First-principles data

KI3 (Pnma) was studied in r2SCAN+rVV10, where its net spin moment equals 0.00 μB per atom.
sodium indium telluride (NaInTe$_{2}$) (I-4m2, No. 119) was studied in HSEsol, where its net spin moment equals 0.00 μB per atom.
Within DFT-r2SCAN, tantalum molybdenum carbide (Ta$_{2}$MoC$_{3}$) (P-3m1, No. 164) is found to have a net spin moment of 0.00 μB per atom.
potassium aluminate (KAlO$_{2}$) (Ima2, No. 46) was studied in DFT-HSE06, where its net spin moment equals 0.00 μB per atom.